Simulation summary

## methyl-terminated amorphous SiO$_{2}$ with residual OH (2.8 Si-CH$_{3}$ and 1.4 OH per nm²), a model of SiOCH, hexamethyldisilazane adsorbed, 1.45 nm² periodic slab model
optB88-vdW//r2SCAN+rVV10 results
remark: not checked against measurements; one patch of a glass that a learned potential made; the slab may have a lower form
molecular adsorption energy (negative if bound): -1.25 eV

## W(110) (clean surface), HfCl4 adsorbed on a full inhibitor layer of bis(dimethylamino)dimethylsilane (bound by SiMe2(NMe2)2 → SiC4H12N* + C2H6N*; 1.3 per nm²), 1.48 nm² periodic slab model
r2SCAN+rVV10 results
remark: not checked against measurements; it binds more strongly between the inhibitors
molecular adsorption energy (negative if bound): -0.44 eV